First-principles data

Task: estimate the r2SCAN result for the (11-24) face of Ir3Si2 in P-6m2, #187.
Answer: work function 4.88 eV

Task: estimate the r2SCAN result for the (11-1) face of Ca2Pt2Ge in C2/c, #15.
Answer: surface energy γ 0.94 J/m^2

Q: What does r2SCAN give for the (001) surface of Mo2N in I41/amd?
A: The work function is 3.67 eV.
Measurements on Mo2N (phase not stated) find a work function of 5.33 eV.

Q: What does r2SCAN+rVV10 give for the (0001) surface of Bi3SeS2 in P-3m1?
A: The work function is 5.01 eV.

Q: What does r2SCAN give for NiIrSi in F-43m, #216?
A: The G is 88 GPa and the E-modulus is 234 GPa.

Q: What does r2SCAN+rVV10 give for the (310) face of K2TeS4 in C2/m, #12?
A: The surface energy γ is 0.38 J/m^2.

Q: What does a learned potential, harmonic, on a structure that the potential relaxed and DFT didn't give for Sc2GeSe in R-3m, #166?
A: The lowest zone-center optical phonon frequency (MLIP, imaginary shown as negative) is 150 cm-1, the highest zone-centre mode wavenumber from an ML force field neglecting LO/TO splitting is 257 cm-1, the lowest phonon frequency at cell-doubling wavevectors from a machine-learning potential (negative if imaginary) is 84 cm-1, the largest imaginary phonon frequency from a machine-learning potential (given as negative, 0 if none) is 0 cm-1, the MLIP maximum phonon frequency is 288 cm-1 and the average phonon frequency from a machine-learning interatomic potential is 180 cm-1.

Task: estimate the HSE06 fit to orders result for Cs2Ni2RhSe4 in C2/m, #12 (transition: either).
Answer: Curie-Weiss temperature from HSE06 energy mapping -39 K